Computed values

According to DD-PBE0 on HSE06 geometries, La on Zr's site next to W on Hf's site in HfZrO4 (space group Pc) (polar orthorhombic phase, Hf and Zr in alternate (001) planes, charge -2, spin 3/2, about C1 symmetry, nucleus: Zr with 7 O at 2.05 to 2.22 Å, 3.48 Å from the atom with the most spin) (remark: hardly checked against measurements for such a metal; the isotropic part lacks core polarization) has a ⁹¹Zr anisotropic hyperfine coupling constant b (A∥ = a + 2b) of -0.33 MHz.

According to PBEsol on HSE06 geometries, Ba on Zr's site in monoclinic ZrO2 (space group P21/c) (charge -1, spin 1/2, about C1 symmetry, nucleus: Zr with 7 O at 2.01 to 2.74 Å, 2.74 Å from the atom with the most spin) (remark: this charge is never the stable one; the isotropic part lacks core polarization) has a ⁹¹Zr anisotropic hyperfine coupling constant b (A∥ = a + 2b) of 0.21 MHz.

According to DD-PBE0 on HSE06 geometries, F on O's site next to P on Si's site in ZrSiO4 (space group I41/amd) (charge -1, spin 1/2, about C1 symmetry, nucleus: Zr with 1 F at 2.10 Å and 7 O at 2.17 to 2.33 Å, 3.47 Å from the atom with the most spin) (remark: hardly checked against measurements for such a metal; this charge is never the stable one; the orbital term is left out, and may be large; the isotropic part lacks core polarization) has a ⁹¹Zr anisotropic hyperfine coupling constant b (A∥ = a + 2b) of -8.70 MHz.

According to DD-PBE0 on HSE06 geometries, Zn on Al's site next to Zr on Al's site in alpha-Al2O3 (space group R-3c) (charge +1, spin 1/2, about C1 symmetry, nucleus: Zr with 6 O at 1.96 to 2.19 Å, part of the defect, 4.28 Å from the atom with the most spin) (remark: the isotropic part lacks core polarization) has a ⁹¹Zr anisotropic hyperfine coupling constant b (A∥ = a + 2b) of -0.22 MHz.